We ran DFT-HSE06 on Br2 Cl4 K2 Mo1 (space group #12) and found that its K–neighbour distance averaged over the 12 closest atoms is 3.649 Å.

When Br1 Cl5 K1 Rb1 Ti1 (space group #44) is calculated with DFT-HSE06, the K–neighbour distance averaged over the 12 closest atoms is 3.597 Å.